DFT results

Formula	System	Functional	Remark	Quadrupole coupling C_Q of ¹⁷O [MHz]	Field-gradient asymmetry η
amorphous gallium zinc oxide with an atomic Ga:Zn ratio of 2:1	O atom (bonded to 2 Ga and 1 Zn; 3.26 Å from the defect) at an O vacancy holding one H (charge -1; as H on metal; the missing O was bonded to 2 Ga and 1 Zn; nearest metals Ga at 1.8 Å, Ga at 1.9 Å, Ga at 3.1 Å, Ga at 3.1 Å and Zn at 3.3 Å)	r2SCAN meta-GGA	such values missed their lab check; a learned potential made the glass; metals trap two of the electrons	5.40	0.85